With DFT (PBE), we obtain for Cu<sub>4</sub>Na<sub>2</sub>S<sub>3</sub> [C2/m] a calculated band-gap energy of 0.00 eV. With HSE06 hybrid DFT, we obtain for LiN<sub>2</sub>NaZn<sub>2</sub> [P-4m2] a calculated band-gap energy of 1.11 eV. With HSE06 hybrid DFT, we obtain for Bi<sub>2</sub>O<sub>5</sub>Si [C2/c] a calculated band-gap energy of 3.76 eV. Calculations on NaSbSe<sub>2</sub> [Fd-3m] with HSE06 hybrid DFT yield a calculated band-gap energy of 1.51 eV. As measured, NaSbSe2 (Fm-3m) has a band gap of 1.3 eV (298 K, approximate). Calculations on NaNbO<sub>2</sub> [P6<sub>3</sub>/mmc] with DD-r2SCANH with spin-orbit coupling yield a calculated band-gap energy of 2.44 eV. With HSE06 hybrid DFT, we obtain for C<sub>7</sub>Ca<sub>3</sub>Lu<sub>2</sub> [I4/mmm] a calculated band-gap energy of 0.17 eV. With HSE06 hybrid DFT, we obtain for KPt2IrS6 [C2/m] a calculated band-gap energy of 2.16 eV. Calculations on Ta<sub>5</sub>Zn<sub>18</sub> [P4/mmm] (spin-unpolarized) with r2SCAN meta-GGA yield a calculated band-gap energy of 0.00 eV.